DFT results

Nb8InSb (space group R-3m)
functional: DFT-r2SCAN
net magnetization: 0.00 μ_B/atom